Computed values

gaseous PdI2, name: palladium diiodide / ωB97M-V//ωB97X-D3(BJ) / spin multiplicity of the ground state: 1
bare TiN(100), bis(cyclopentadienyl)ruthenium adsorbed on a full inhibitor layer of butylphosphonic acid (bound by BuPO3H2 → PC4H10O3* + ½ H2; 5.6 per nm²), 1.78 nm² cell / rev-vdW-DF2//r2SCAN+rVV10 (remark: not checked against measurements; its electronic state is in doubt) / molecular E_ads, negative for exothermic adsorption: -0.38 eV
InGaZnO4 (space group P2/m), N on O's site next to a vacancy of Zn, Ga and Zn ordered in rows, charge -2, spin 1/2, on the O site with 2 Ga and 2 Zn at a mean 2.03 Å, about Cs symmetry, nucleus: N with 2 Ga at 1.90 Å and 1 Zn at 1.95 Å, part of the defect and with the most spin / HSE06 / ¹⁴N principal hyperfine coupling constant (smallest in magnitude): -6.62 MHz / ¹⁴N A-tensor eigenvalue of intermediate magnitude: -6.64 MHz / ¹⁴N hyperfine A-tensor eigenvalue with the largest absolute value: 118 MHz / core-polarization contribution to the ¹⁴N isotropic hyperfine coupling constant: -42.6 MHz
electron-impact cracking of SiClI3 gas to SiI3⁺ + Cl + 2e⁻ / CCSD(T)//ωB97X-D3(BJ) (remark: not checked against measurements) / thermodynamic threshold (T = 0 K): 11.46 eV
5-layer stack of MoS2 in AbA BcB CbC BaB AcA stacking, sites lettered from the bottom, anions in capitals / rev-vdW-DF2 with spin-orbit coupling (remark: not checked against measurements) / calculated band-gap energy: 0.9 eV
co-substituted layered hexagonal Al0.75Sc0.25N (no buckling allowed) with Mg at a cation fraction of 4.17% and O at an anion fraction of 4.17%, stress-free, one quasi-random Al34Sc12Mg2N46O2 cell / HSE06 on r2SCAN+rVV10 geometries (remark: this method missed its lab check) / calculated band-gap energy (counting any defect levels): 3.0 eV
CH3 adsorbed on Si-terminated IrSi(011) (axes b < a < c) precovered with 3.2 (Cp) per nm², 1.57 nm² cell / optB88-vdW//rev-vdW-DF2 (remark: the same calculation in rev-vdW-DF2 missed its lab check on clean surfaces) / ΔE_ads (negative for stable adsorption): -2.30 eV
Ge-I, vacancy (V_Ge), net spin 0 μB at charge 0 and 1 μB at charge -1 / DD-r2SCAN (remark: the spin is unsure; depends on the cell's size; such values missed their lab check) / vertical optical emission energy, conduction band to defect, charge 0 before capture: 0.47 eV / vertical photoionization energy for electron emission from charge state -1: 0.52 eV / vertical PL energy, valence band hole captured by the defect at q = -1: 0.18 eV / Franck-Condon photoionization energy for hole release from charge 0: 0.24 eV